Calculated properties

Within HSE06, Al6PAs5 [P3m1] (with the lattice vectors of Ga6PAs5) is found to have a calculated smallest direct gap of 2.602 eV.